| compound | case | method | remark | initial-state O 1s binding energy shift due to the defect, for a single atom 3.6 Å from the defect centre [eV] | initial-state Si 2p binding energy shift due to the defect, for a single atom 3.6 Å from the defect centre [eV] | initial-state O 1s binding energy shift due to the defect, for a single atom 3.8 Å from the defect centre [eV] | initial-state contribution to the defect-induced Si 2p binding-energy shift ΔEB of an individual atom 3.8 Å from the defect center (algebraically lower of 2 distinct shifts at that distance) [eV] | initial-state Si 2p core-electron binding energy shift (ΔCEBE) induced by the defect on one atom lying 3.8 Å from its centre, the higher in value of 2 classes at that radius [eV] | initial-state Si 2p binding energy shift due to the defect, for a single atom 3.9 Å from the defect centre [eV] |
|---|---|---|---|---|---|---|---|---|---|
| SiO₂/Si(001) stack | O dangling bond (backed by one Si) with F in place of the O (charge 0; 3.9 Å into the amorphous SiO2 from the interface; nearest its centre are F at 0.0 Å, Si at 1.6 Å and O at 2.6 Å) in a stack | PBEsol on HSE06 geometries | atoms' shifts narrowly missed their lab check; one small model of the interface | -0.06 | 0.13 | 0.09 | -0.05 | 0.12 | -0.02 |